| crystal | case | functional | remark | segregation energy from a substitutional site in bulk Cu (negative if bound) [eV] |
|---|---|---|---|---|
| Y at the Σ9 (221)[1-10] symmetric tilt grain boundary in fcc Cu | substituting on the most compressed Cu site, one solute atom per 0.77 nm² | r²SCAN | this method missed its lab check | -0.46 |